Calculated properties

Q: What does HISS give for a P atom occupying an O lattice site (PO) in monoclinic hafnium oxide (on the O site with 3 Hf neighbours at a mean 2.08 Å, net spin 0 μB at charge +3 and 1 μB at charge +2, in a metastable form at charge +3) (remark: it has rearranged away from the named sites; one charge is never the lowest (negative U); one vibration describes it poorly; such values missed their lab check)?
A: The Huang–Rhys factor in charge state +3, starting from the geometry of charge state +2 is 39, the effective vibrational energy ħΩ of the charge +3 state along the +3/+2 configuration coordinate is 60 meV, the Huang–Rhys factor in charge state +2, starting from the geometry of charge state +3 is 50, the effective vibrational energy ħΩ of the charge +2 state along the +3/+2 configuration coordinate is 27 meV and the 0 K emission peak width (FWHM) for capture of a CBM electron by the +3 charge state is 0.41 eV.

Task: estimate the HISS result for a Br atom occupying an O lattice site (BrO) in alpha-alumina (R3̄c) (net spin 1 μB at charge +2 and 0 μB at charge +1, in a metastable form at charge +2) (remark: one charge is never the lowest (negative U); one vibration describes it poorly; such values missed their lab check).
Answer: Huang–Rhys factor in charge state +2, starting from the geometry of charge state +1 41, effective vibrational energy ħΩ of the charge +2 state along the +2/+1 configuration coordinate 25 meV, Huang–Rhys factor in charge state +1, starting from the geometry of charge state +2 65, effective vibrational energy ħΩ of the charge +1 state along the +2/+1 configuration coordinate 34 meV and 0 K emission peak width (FWHM) for capture of a CBM electron by the +2 charge state 0.60 eV

Task: estimate the DD-r²SCAN result for the H–Ga complex (Hᵢ–Ga_Si) in α-quartz silica (P3₂21) (net spin 0 μB at charge 0 and 1 μB at charge -1) (remark: it has rearranged away from the named sites; one charge is never the lowest (negative U); one vibration describes it poorly; from an extrapolated curve; such values missed their lab check).
Answer: Huang–Rhys factor in charge state -1, starting from the geometry of charge state 0 81

Q: What does r²SCAN give for the H–B complex (Hᵢ–B_Si) in beta-silicon nitride (net spin 1 μB at charge -1 and 0 μB at charge -2, in a metastable form at charge -2) (remark: one charge is never the lowest (negative U); it has rearranged away from the named sites; the pair isn't bound at some charges; one vibration describes it poorly; such values missed their lab check)?
A: The Huang–Rhys factor in charge state -1, starting from the geometry of charge state -2 is 34, the effective vibrational energy ħΩ of the charge -1 state along the -1/-2 configuration coordinate is 53 meV, the Huang–Rhys factor in charge state -2, starting from the geometry of charge state -1 is 16, the effective vibrational energy ħΩ of the charge -2 state along the -1/-2 configuration coordinate is 104 meV and the 0 K emission peak width (FWHM) for capture of a CBM electron by the -1 charge state is 0.46 eV.